Simulation summary

crystal, case, theory, CN_eff(Se), average first-shell bond length of Se [angstrom]
antipolar orthorhombic (Pbca) Hf0.5Zr0.5O2 with Se on 1.56% of the anion sites, "fully relaxed Hf16Zr16O63Se supercell, one special quasi-random structure", r2SCAN+rVV10, 3.6, 2.533